Task: estimate the HSE06 result for a (100)-oriented surface of La5Se4S (I4/mmm) (t_film = 6.3 Å) (remark: doubtful: it includes the strain energy of another functional's geometry).
Answer: E_surf 0.87 J/m2

Task: estimate the PBEsol result for francium astatide (Pm-3m).
Answer: relative permittivity εr (electronic contribution, averaged over directions) 4.061, mean long-wavelength refractive index 2.015 and extraordinary minus ordinary refractive index 0.000

Q: What does TM give for tetragonal zirconium dioxide?
A: The computed band gap is 4.10 eV.
In the lab, ZrO2 (P42/nmc) shows a band gap of 5.8 eV (tetragonal).

Task: estimate the HSE06 result for a neutral Zn vacancy (site 1 of 5) in Ca2NiZn7 (P-4m2) (30-atom cell, from the pure elements) (remark: doubtful: it includes the strain energy of another functional's geometry).
Answer: defect formation energy -0.21 eV

Task: estimate the HISS result for Ga5P2As2Sb (C2) (remark: doubtful).
Answer: effective mass of electrons 0.17 mₑ

Q: What does PBEsol give for a neutral Hf monovacancy (V(Hf)) (site 3 of 4) in Hf3TiN4 (C2/m) (48-atom supercell)?
A: The electronic density of states near the Fermi level (within about 0.4 eV) is 0.319 states/eV per atom.

Task: estimate the EAM (force field) result for the (101) surface of Co3Pt2Al (P4/mmm) (10.4 Å film).
Answer: E_surf 2.33 J/m2

Q: What does PBEsol give for TiNb2WCo2 (I4mm) (remark: doubtful: the cell and its end members may not have kept one structure)?
A: The energy of mixing ΔE_mix (reference states: Ti3WCo2 and Nb3WCo2, both in space group P4/mmm) is -8.445 meV atom⁻¹.

Q: What does r²SCAN give for Ti2Au2AlTl (P-4m2)?
A: The cell volume per atom is 19.9 A^3/atom.

Q: What does HISS give for a (110)-oriented surface of MoPt2Cu (P4/mmm) (t_film = 3.9 Å) (remark: doubtful: it includes the strain energy of another functional's geometry)?
A: The E_surf is 2.40 J/m2.

Task: estimate the PBEsol result for Y4C2Te (R-3m).
Answer: lowest zone-center optical phonon frequency (negative if imaginary) 43.77 cm-1

Task: estimate the PBEsol result for a neutral F interstitial in B4P3Sb (Amm2) (64-atom cell, from the pure elements).
Answer: defect formation energy 0.55 eV